Computed values

With MS1, we obtain for rhombohedral MgAl₂Se₄ in R3̄m (remark: doubtful: it includes the strain energy of another functional's geometry) an energy of formation of -1.05 eV/atom.
Calculations on orthorhombic Y₃Ge₇ in Cmmm with GGA-PBEsol yield an energy of formation of -0.62 eV/atom.
Calculations on monoclinic Hf₂ZrMoSe₈ in C2/m with r²SCAN+rVV10 (remark: doubtful: the cell isn't fully relaxed) yield an energy of formation of -1.24 eV/atom.
Calculations on stannite-type Cu₂CdGeTe₄ with DFT-LDA yield an energy of formation of -0.13 eV/atom.
With GAM, we obtain for tetragonal LaAu₂Cu₂ in I4/mmm (remark: doubtful: it relaxed to a cell whose proportions differ from the given one's by over 8%) an energy of formation of -0.11 eV/atom.
Calculations on monoclinic Li₂Sn₃PbTe₆ in C2/m with GGA-PBEsol yield an energy of formation of -0.43 eV/atom.
Calculations on Mn5RuFe4 in P4/mmm with GGA-PBEsol yield an energy of formation of 0.09 eV/atom.
Calculations on orthorhombic Sn₄SSe₃ in Cmmm with PET-OMat-S (machine-learned potential) yield an energy of formation of -0.43 eV/atom.
With HSE06 hybrid DFT, we obtain for trigonal SrZn₅Bi₄ in P3̄m1 (remark: doubtful: it includes the strain energy of another functional's geometry) an energy of formation of -0.13 eV/atom.
With r²SCAN+SOC, we obtain for tetragonal yttrium platinum borocarbide in I4/mmm an energy of formation of -0.71 eV/atom.
Calculations on hexagonal Lu₃Zn₄Si₂ in P6̄2m with r2SCAN meta-GGA yield an energy of formation of -0.59 eV/atom.
Calculations on orthorhombic CoPt₂Ni₃GeSi₅ in Pmm2 with rMS-RPBEl (remark: doubtful: it includes the strain energy of another functional's geometry) yield an energy of formation of -0.43 eV/atom.